Simulation summary

crystal; symmetry; functional; mean distance from the V site to its 5 nearest neighbours [Å]
Ta₃VO₁₀; No. 6; LDA; 1.789